Simulation summary

1. ScHfAu4 (010) surface [C2/m], 8.8 Å thick film: r2SCAN E_surf 1.91 J/m2
2. InGaAl4P6 [P3m1], neutral Al-on-In antisite, 48-atom cell, from the pure elements: PBEsol formation enthalpy -0.97 eV
3. VPtSSe3 [Cm]: r2SCAN+D3(BJ) V/N 20.4 A^3/atom
4. wurtzite-stannite Cu2MnSiS4, neutral Si_Cu defect, 32-atom host supercell, chemical potentials taken from the elemental phases: PET-OMat-S (machine-learned potential) formation enthalpy 2.24 eV
5. Co2Pt6Ni [Fmmm], neutral Ni-on-Co antisite, 27-atom cell, from the pure elements: SevenNet-0 (machine-learned potential) formation enthalpy 0.04 eV
6. Cs2NiH4 (100) surface [I4/mmm], 9.1 Å thick film: PBEsol valence band maximum below the vacuum level 3.08 eV
7. WRuNiSi3 (11-20) surface [R3m], 7.8 Å thick film: r2SCAN+rVV10 density of states N(E) averaged over approximately EF ± 0.2 eV 0.412 states/eV per atom
8. SnGe2 (110) surface [Imma], 6.0 Å thick hydrogen-passivated film: vdW-DF3-opt2 calculated energy band gap 1.87 eV
9. β-Ge3N4 [P63/m], (10-10) surface, 13.9 Å film: r2SCAN E_surf 1.85 J/m2
10. RhPdZnGa, (110) film, about 8 Å thick, with Cd for the outermost Ga: PBEsol mean nearest-neighbour distance 2.540 Å, height difference Δz between the highest and lowest atoms 7.128 Å, distance from a substituted site to the nearest host atom in the film 2.708 Å
11. MgB2C2 (001) surface [Pnnm], 8.3 Å thick film: HSE06 valence band maximum below the vacuum level 5.44 eV
12. ThNiSi [I41md]: LDA density of states N(E) averaged over approximately EF ± 0.2 eV 0.917 states/eV per atom
13. CaPdPtGe2 [I-4m2], (100) surface, 4.3 Å film: HSE12s+SOC density of states N(E) averaged over approximately EF ± 0.2 eV 0.504 states/eV per atom
14. Cu3AgBi2O6 [P21/c]: BEEF-vdW (remark: doubtful: it includes the strain energy of another functional's geometry) E_mix (ref. Ag2BiO3 and Cu2BiO3, both Pc) -3.722 meV/atom
15. CaAg3In (100) surface [I4mm], 4.1 Å thick film: HSE06 calculated energy band gap 0.00 eV
16. SrPbZr3O8 [Cm]: r2SCAN formation energy -3.23 eV atom⁻¹
17. MgScNb2N4 [P2/m], neutral Sc_Mg defect, 32-atom host supercell, chemical potentials taken from the elemental phases: SevenNet-0 (machine-learned potential) formation enthalpy -2.00 eV
18. L12 Ni3Sn [Pm-3m], Cu substituting for Ni, 1 in 24: MS-PBEl density of states N(E) averaged over approximately EF ± 0.4 eV 0.648 states/eV per atom
19. Y2Ni6B (111) surface [Fm-3m], 17.8 Å thick film: WC (remark: doubtful: the average over energy may be far from the value at the Fermi level itself, and can even change the other way) density of states N(E) averaged over approximately EF ± 0.2 eV 0.548 states/eV per atom
20. Au3Ag12In [P4/mmm], neutral In_Ag defect (site 4 of 5), calculated in a cell of 32 atoms: PBEsol density of states N(E) averaged over approximately EF ± 0.4 eV 0.271 states/eV per atom
21. KNa2P (100) surface [Pmmn], 9.8 Å thick film: HSE12 valence band maximum below the vacuum level 3.42 eV
22. Cd3SSe2 [P3m1]: B3LYP calculated maximum bandgap in the neighbourhood of the Fermi energy 1.824 eV, calculated E_LUMO − E_HOMO 1.824 eV
23. B2 NiAl [Pm-3m], Ta substituting for Ni, 1 in 16: HSE06 density of states N(E) averaged over approximately EF ± 0.4 eV 0.348 states/eV per atom
24. IrAsTe (001) surface [P21/c], 12.4 Å thick film: TM calculated Eg (direct) 0.284 eV